orthorhombic TiPdP (titanium palladium phosphide) (space group Pnma, no. 62)
functional: r2SCAN+SOC
Ti orbital moment for magnetization along the a axis: 0.005 Bohr magnetons

Cs2NaFeF6 (space group Fm-3m)
functional: r2SCAN+SOC
μ_orb of Fe (spins ∥ c): 0.013 Bohr magnetons
Fe orbital moment for magnetization along the a axis: 0.013 Bohr magnetons

NiPd8Pt2 (space group C2/m)
functional: r2SCAN+SOC
μ_orb of Ni (spins ∥ [−0.29 0 1]): 0.076 Bohr magnetons
μ_orb of Pt (spins ∥ [−0.29 0 1]): 0.140 Bohr magnetons
orbital magnetic moment of nickel with spins along the b axis: 0.081 Bohr magnetons

monoclinic Fe₂Pt₅ intermetallic (space group C2/c, no. 15)
functional: r2SCAN+SOC
μ_orb of Fe (spins ∥ [0.09 0 1]): 0.070 Bohr magnetons
orbital magnetic moment of iron with spins along the b axis: 0.081 Bohr magnetons

tetragonal ordered TiFeCoIn₀.₅Al₀.₅ (space group P4̄m2, no. 115)
functional: r2SCAN+SOC
Fe orbital moment for magnetization along the a axis: 0.050 Bohr magnetons

tetragonal La₄Mn₃RuSi₄ (lanthanum manganese ruthenium silicide) (space group P4̄m2, no. 115)
functional: r2SCAN+SOC
μ_orb of Ru (spins ∥ c): 0.028 Bohr magnetons
Ru orbital moment for magnetization along the a axis: 0.008 Bohr magnetons

orthorhombic Zr₂Cr₃Si (zirconium chromium silicide) (space group Cmcm, no. 63)
functional: r2SCAN+SOC
μ_orb of Zr (spins ∥ c): -0.010 Bohr magnetons

orthorhombic FeNi₄Pt₃ intermetallic (space group Immm, no. 71)
functional: r2SCAN+SOC
orbital magnetic moment of iron with spins along the b axis: 0.080 Bohr magnetons
μ_orb of Fe (spins ∥ c): 0.082 Bohr magnetons

tetragonal Mn₂Fe intermetallic (space group I4/mmm, no. 139)
functional: r2SCAN+SOC
μ_orb of Mn (spins ∥ c): 0.001 Bohr magnetons
μ_orb of Fe (spins ∥ c): 0.043 Bohr magnetons
Mn orbital moment for magnetization along the a axis: 0.005 Bohr magnetons
Fe orbital moment for magnetization along the a axis: 0.046 Bohr magnetons

triclinic InV(BF₄)F₂ (space group P1, no. 1)
functional: r2SCAN+SOC
μ_orb of V (spins ∥ [0.43 −0.07 1]): -0.029 Bohr magnetons
μ_orb of V (spins ∥ [0.66 1 −0.31]): -0.029 Bohr magnetons

orthorhombic NbCo₅ intermetallic (space group Cmmm, no. 65)
functional: r2SCAN+SOC
orbital magnetic moment of niobium with spins along the b axis: -0.002 Bohr magnetons
μ_orb of Nb (spins ∥ c): -0.012 Bohr magnetons

orthorhombic K₃FeAs₂ (potassium iron arsenide) (space group Ibam, no. 72)
functional: r2SCAN+SOC
orbital magnetic moment of iron with spins along the b axis: 0.066 Bohr magnetons
Fe orbital moment for magnetization along the a axis: 0.063 Bohr magnetons

Mn2Zn6Ga (space group Fmmm)
functional: r2SCAN+SOC
orbital magnetic moment of manganese with spins along the b axis: 0.009 Bohr magnetons
Mn orbital moment for magnetization along the a axis: 0.009 Bohr magnetons

tetragonal BaFeRuP₂ (barium iron ruthenium phosphide) (space group I4̄m2, no. 119)
functional: r2SCAN+SOC
μ_orb of Fe (spins ∥ [1 1̄ 0]): 0.062 Bohr magnetons
μ_orb of Fe (spins ∥ [110]): 0.062 Bohr magnetons

orthorhombic VBr₂Cl (space group Cmcm, no. 63)
functional: r2SCAN+SOC
V orbital moment for magnetization along the a axis: -0.031 Bohr magnetons

FeRh4IrPt2 (space group P2/m)
functional: r2SCAN+SOC
μ_orb of Fe (spins ∥ [−0.21 0 1]): 0.091 Bohr magnetons
μ_orb of Fe (spins ∥ [1 0 0.15]): 0.059 Bohr magnetons

cubic Rh₂CrAl intermetallic (space group Fm3̄m, no. 225)
functional: r2SCAN+SOC
μ_orb of Cr (spins ∥ [1 1 1̄]): 0.011 Bohr magnetons
μ_orb of Cr (spins ∥ [1 1̄ 0]): 0.024 Bohr magnetons

tetragonal MnFe intermetallic (space group P4/mmm, no. 123)
functional: r2SCAN+SOC
μ_orb of Mn (spins ∥ c): 0.005 Bohr magnetons
μ_orb of Fe (spins ∥ c): 0.046 Bohr magnetons
Mn orbital moment for magnetization along the a axis: 0.009 Bohr magnetons
Fe orbital moment for magnetization along the a axis: 0.047 Bohr magnetons

orthorhombic MgCoIn₂ intermetallic (space group Cmcm, no. 63)
functional: r2SCAN+SOC
In orbital moment for magnetization along the a axis: -0.004 Bohr magnetons
orbital magnetic moment of indium with spins along the b axis: -0.001 Bohr magnetons

monoclinic ordered Hf₀.₅Ti₀.₅I₃ (space group C2/m, no. 12)
functional: r2SCAN+SOC
μ_orb of Ti (spins ∥ [0.03 0 1]): -0.017 Bohr magnetons

tetragonal AgCu₂MnS₄ (silver copper manganese sulfide) (space group I4̄2m, no. 121)
functional: r2SCAN+SOC
Mn orbital moment for magnetization along the a axis: -0.001 Bohr magnetons

rhombohedral Cr₂IrN (chromium iridium nitride) (space group R3m, no. 160)
functional: r2SCAN+SOC
μ_orb of Ir (spins ∥ [1 0.50 0.07]): 0.002 Bohr magnetons
orbital magnetic moment of iridium with spins along the b axis: 0.025 Bohr magnetons

tetragonal Mn₂Ga intermetallic (space group I4/mmm, no. 139)
functional: r2SCAN+SOC
μ_orb of Mn (spins ∥ c): 0.010 Bohr magnetons
Mn orbital moment for magnetization along the a axis: 0.010 Bohr magnetons

hexagonal MnPtGa (space group P63/mmc)
functional: r2SCAN+SOC
μ_orb of Mn (spins ∥ c): 0.026 Bohr magnetons
μ_orb of Pt (spins ∥ c): 0.029 Bohr magnetons
μ_orb of Ga (spins ∥ c): -0.002 Bohr magnetons
Mn orbital moment for magnetization along the a axis: 0.006 Bohr magnetons
Pt orbital moment for magnetization along the a axis: 0.028 Bohr magnetons
Ga orbital moment for magnetization along the a axis: -0.002 Bohr magnetons

HfFe3Co8Ga4 (space group R-3m)
functional: r2SCAN+SOC
μ_orb of Hf (spins ∥ c): 0.001 Bohr magnetons

tetragonal ordered Fe₃Ge₀.₅Si₀.₅ (space group P4/mmm, no. 123)
functional: r2SCAN+SOC
μ_orb of Si (spins ∥ c): -0.004 Bohr magnetons
Si orbital moment for magnetization along the a axis: -0.003 Bohr magnetons

monoclinic Mn₂FeC (manganese iron carbide) (space group P2₁/c, no. 14)
functional: r2SCAN+SOC
μ_orb of Fe (spins ∥ [1 0 −0.31]): 0.041 Bohr magnetons

rhombohedral CoNiRhIr intermetallic (space group R3m, no. 160)
functional: r2SCAN+SOC
μ_orb of Rh (spins ∥ c): 0.021 Bohr magnetons
μ_orb of Ir (spins ∥ c): 0.018 Bohr magnetons
Co orbital moment for magnetization along the a axis: 0.077 Bohr magnetons

CrFeNi2 (space group I-4m2)
functional: r2SCAN+SOC
μ_orb of Cr (spins ∥ c): 0.003 Bohr magnetons
μ_orb of Fe (spins ∥ c): 0.047 Bohr magnetons
Cr orbital moment for magnetization along the a axis: -0.002 Bohr magnetons
Fe orbital moment for magnetization along the a axis: 0.052 Bohr magnetons

tetragonal Zr₄MnPd intermetallic (space group P4/mcc, no. 124)
functional: r2SCAN+SOC
μ_orb of Mn (spins ∥ c): 0.000 Bohr magnetons
Mn orbital moment for magnetization along the a axis: -0.006 Bohr magnetons

orthorhombic ScMn₂GeC (space group Cmcm, no. 63)
functional: r2SCAN+SOC
Mn orbital moment for magnetization along the a axis: 0.010 Bohr magnetons
μ_orb of Mn (spins ∥ c): 0.007 Bohr magnetons

Fe2Ni9Ga (space group P4/mmm)
functional: r2SCAN+SOC
μ_orb of Fe (spins ∥ c): 0.051 Bohr magnetons
Fe orbital moment for magnetization along the a axis: 0.050 Bohr magnetons